Simulation summary

With PBE, we obtain for NiPtCoCu (Pmmm, #47) a density of states at the Fermi level of 1.281 states/eV per atom, a mean Fermi velocity of 2.636 10⁵ m/s, a spin polarisation near the Fermi level of -61.29 % and a largest spin moment on one atom of 1.746 μB. Calculations on Mo2Co3Ni3 (Pmmm) with optB86b-vdW yield a density of states at the Fermi level of 1.212 states/eV per atom. With LAK, we obtain for NiPtPdMn (Pmmm, #47) (at 8 GPa) a density of states at the Fermi level of 0.428 states/eV per atom, a mean Fermi velocity of 5.160 10⁵ m/s, a spin polarisation near the Fermi level of -26.64 % and a largest spin moment on one atom of 3.938 μB. Calculations on HfZr2CN2 (P3m1) with PBE yield a density of states at the Fermi level of 0.314 states/eV per atom. With BLYP, we obtain for Sn2CoAg5 (Pmm2, #25) (at 2.5 GPa) a density of states at the Fermi level of 0.583 states/eV per atom, a spin polarisation near the Fermi level of -53.72 % and a largest spin moment on one atom of 1.204 μB. Calculations on VSSe (P3m1) with PBE+D3(BJ) (remark: doubtful) yield a density of states at the Fermi level of 0.679 states/eV per atom and a largest spin moment on one atom of 0.395 μB. With LDA, we obtain for Sn2NiCu5 (Amm2, #38) a density of states at the Fermi level of 0.384 states/eV per atom. Calculations on HfN (P6_3/mmc, #194) (-0.5% biaxial strain in the (0001) plane) with PBE yield a density of states at the Fermi level of 0.288 states/eV per atom, an energy relative to the unstrained cell of 1.269 meV/atom and a mean in-plane stress, positive in tension of -3.136 GPa.